DFT results

## rock-salt LuTe in Fm-3m
r2SCAN+rVV10 results
interband ε2 (0.5 eV): 4.2
interband ε2 (0.75 eV): 2.9
interband ε2 (1 eV): 3.0
interband ε2 (1.25 eV): 4.4
interband ε2 (1.5 eV): 5.2
interband ε2 (2 eV): 4.5

## La5IrSn2 in Pbam
r2SCAN meta-GGA results
interband ε2 (3 eV): 11
interband ε2 (5 eV): 9.3